{"compound": "cubic Al2AgTi", "space_group": "Fm-3m, no. 225", "method": "RPBE", "net magnetization [μB/atom]": 0.24}
{"compound": "hexagonal Fe2PBi", "space_group": "P-6m2, no. 187", "system": "at 2.5 GPa", "method": "GGA-PBEsol", "net magnetization [μB/atom]": 0.49}
{"compound": "CdCl2-type nickel chloride", "system": "-2% (0001) biaxial strain", "method": "r2SCAN meta-GGA", "net magnetization [μB/atom]": 0.67}
{"compound": "RbGd2CuSe4", "space_group": "Cmcm", "method": "PBE+U", "net magnetization [μB/atom]": 0.00}